Computed values

| Formula | Case | Method | Remark | Result |
|---|---|---|---|---|
| clean (0001) facet of Ru | bis(ethylcyclopentadienyl)ruthenium adsorbed on a full inhibitor layer of chlorotrimethylsilane (bound by SiMe3Cl → SiC3H8Cl* + ½ H2; 2.5 per nm²), in-plane cell area 1.57 nm² | r²SCAN+rVV10 | - | closest H···Cl contact, H of the molecule to Cl of an inhibitor 2.74 Å; precursor Ru height relative to the top of the undisturbed layer (highest heavy atom) 2.5 Å; net Bader charge of the adsorbed molecule 0.00 e |
| amorphous WO3 with 4.1 OH per nm² (a model of tungsten's native oxide), carrying the product of O-H* + Mo(cht)(CO)3 → O-Mo(CO)3(cht·H)* | H2 adsorbed, surface cell area 1.46 nm², p = 10 Pa | transition-state theory on HSE06-D3(BJ)//r²SCAN+rVV10 | not checked against measurements; one patch of a glass that a learned potential made; the precursor's own reaction is doubtful | log10 of the equilibrium fractional coverage of the molecular (non-dissociated) precursor state at 250 °C, ignoring its reactions -6.9 |
| amorphous Al2O3 surface with an OH density of 7.2 nm⁻² | MoO2Cl2 adsorbed on a full inhibitor layer of pinacolborane (bound by HBpin + H* → BC6H12O2* + H2; 2.7 per nm²), less one molecule per cell,, surface cell area 1.11 nm², p = 10 Pa | transition-state theory on HSE06-D3(BJ)//r²SCAN+rVV10 | not checked against measurements; one patch of a glass that a learned potential made; the slab has a lower form; with estimated vibrations | log10 of the equilibrium fractional coverage of the molecular (non-dissociated) precursor state at 400 °C, ignoring its reactions -2.1 |
| clean (110) facet of Mo | reaction [C6H17N2Si]* + Mo(CO)6 → [C6H17N2Si]Mo(CO)5* + CO at a full inhibitor layer of bis(dimethylamino)dimethylsilane (bound by SiMe2(NMe2)2 → SiC6H17N2* + ½ H2; 2.0 per nm²), surface cell area 1.54 nm², p = 10 Pa | transition-state theory on rev-vdW-DF2//r²SCAN+rVV10 | not checked against measurements; an unconfirmed saddle; other bonds change too; with estimated vibrations | log10(r_net / s⁻¹) per site at 150 °C, competing reactions neglected -22.5; log10(r_net / s⁻¹) per site at 250 °C, competing reactions neglected -18.9; log10(r_net / s⁻¹) per site at 350 °C, competing reactions neglected -16.4 |
| amorphous HfO2 surface with an OH density of 6.7 nm⁻² | reaction Hf(NMe2)4 → HfC8H24N4(H)* (in which the surface's O-H bond parts, with what it took from the surface in brackets; Hf(NMe2)4 = tetrakis(dimethylamido)hafnium) at a full inhibitor layer of 1-hexyne (bound by BuCCH + OH* → C6H9* + H2O; 5.0 per nm²), less one molecule per cell,, in-plane cell area 1.19 nm² | rev-vdW-DF2//r²SCAN+rVV10 | not checked against measurements; one patch of a glass that a learned potential made | ΔE_r for forming the adsorbed products from the non-interacting reactants -0.58 eV |
| TiN(111) surface with 1 ML of F at the lattice positions of the next N layer | MoOCl4 adsorbed, surface cell area 0.93 nm², p = 10 Pa | transition-state theory on rev-vdW-DF2//r²SCAN+rVV10 | not checked against measurements; includes a rearrangement of the surface | log10 of the equilibrium fractional coverage of the molecular (non-dissociated) precursor state at 250 °C, ignoring its reactions -9.7 |
| methylated amorphous SiO2 (a model of SiOCH), with 2.8 Si-CH3 and 1.4 OH per nm², carrying the product of O-H* + CoCp(CO)2 → O-Co(CO)2* + CpH | H2 adsorbed, surface cell area 1.45 nm², p = 10 Pa | transition-state theory on ωB97M-V//r²SCAN+rVV10 | not checked against measurements; a structure isn't fully relaxed; one patch of a glass that a learned potential made; the slab may have a lower form | log10 of the equilibrium fractional coverage of the molecular (non-dissociated) precursor state at 250 °C, ignoring its reactions -7.7 |
| clean (110) facet of W | reaction [C4H9S]* + Al(iBu)3 → iBu* + [C4H9S]Al(iBu)2 (Al(iBu)3 = triisobutylaluminium) at a full inhibitor layer of butanethiol (bound by BuSH → C4H9S* + ½ H2; 6.1 per nm²), less one molecule per cell,, surface cell area 1.48 nm², p = 10 Pa | transition-state theory on r²SCAN+rVV10 | not checked against measurements; from a constrained structure, not a true saddle; the final products' energy is unknown; the reference layer relaxed to a lower form; with estimated vibrations | log10(r_net / s⁻¹) per site at 150 °C, competing reactions neglected -45.9; log10(r_net / s⁻¹) per site at 250 °C, competing reactions neglected -37.8; log10(r_net / s⁻¹) per site at 350 °C, competing reactions neglected -32.3 |
| clean (111) facet of Cu | pentakis(dimethylamido)tantalum adsorbed on a full inhibitor layer of aniline (bound by aniline → C6H6N* + ½ H2; 5.4 per nm²), less one molecule per cell,, in-plane cell area 1.48 nm² | optB88-vdW//r²SCAN+rVV10 | not checked against measurements | molecular adsorption energy (negative if bound) -0.88 eV |
| silicon (100)-(2×1) surface in which every dimer carries one NH2 group and one hydrogen atom (NH2 always on the same side of the row) | reaction Mo(CO)6 → Mo(CO)5* + CO, surface cell area 1.18 nm², p = 10 Pa | transition-state theory on HSE06-D3(BJ)//r²SCAN+rVV10 | r2SCAN+rVV10 missed its lab check on sticking probabilities | Arrhenius activation energy referenced to the adsorbed state at 250 °C 1.39 eV; base-10 logarithm of the unimolecular rate constant from the adsorbed state in s⁻¹ at 250 °C -0.4; log10(k_−1/s⁻¹) for the reverse step at 250 °C 4.2; log10 of the reaction probability at 250 °C -12.7 |
| amorphous Si3N4 with 4.3 NH2 and 4.3 NH per nm² | reaction CCTBA → Co2(CO)5(C6H10)* + CO (CCTBA = dicobalt hexacarbonyl tert-butylacetylene), 1.16 nm² cell | r²SCAN+rVV10 | one patch of a glass that a learned potential made; the reference surface relaxed to a lower form; the slab has a lower form | transition-state Bader charge of the reacting N atom -1.60 e; transition-state Bader charge of the reacting Co atom 0.69 e; transition-state Bader charge of the reacting C atom 1.16 e |
| wurtzite CoO(0001) with 5.7 bridging OH per nm² (a model of cobalt's native oxide) | reaction O-H* + Ru(tmm)(CO)3 → O-Ru(CO)3(tmm·H)* (Ru(tmm)(CO)3 = tricarbonyl(trimethylenemethane)ruthenium) at a full inhibitor layer of ethanol (bound by EtOH + OH* → C2H5O* + H2O; 5.7 per nm²), less one molecule per cell,, 1.40 nm² cell, gas at 10 Pa | transition-state theory on r²SCAN+rVV10 | not checked against measurements; a higher saddle may lie on the way; a product has no bond to the surface, and might desorb; a surface atom is drawn up, over an unknown barrier; from a constrained structure, not a true saddle; other bonds change too; the constraint may raise the top; the product can fall back, so it assumes a further step that takes 1 s; with estimated vibrations | log10(r_net / s⁻¹) per site at 150 °C, competing reactions neglected -29.2; log10(r_net / s⁻¹) per site at 250 °C, competing reactions neglected -25.1; log10(r_net / s⁻¹) per site at 350 °C, competing reactions neglected -23.3 |
| native oxide of molybdenum, modeled as amorphous MoO3 with 4.1 OH per nm² | H2 adsorbed on a full inhibitor layer of aniline (bound by aniline + OH* → C6H6N* + H2O; 2.7 per nm²), in-plane cell area 1.46 nm² | r²SCAN+rVV10 | one patch of a glass that a learned potential made | shortest adsorbate–surface H–C distance (H of the adsorbate, C of the surface) 2.94 Å; net Bader charge of the adsorbed molecule -0.01 e |